Simulation summary

compound  system  functional  remark  stable charge state q for all Fermi levels in the 4H-SiC gap [e]
Si dangling bond (backed by three C) with added SH near the interface of SiO2 on the polar faces of 4H-SiC (model 3)  0.7 Å inside 4H-SiC from interface 1, SiO₂/4H-SiC on the (0001) Si face  TASK  one site in one model; shallow levels aren't counted; a lower structure may be missing; its depth differs with its charge  0.00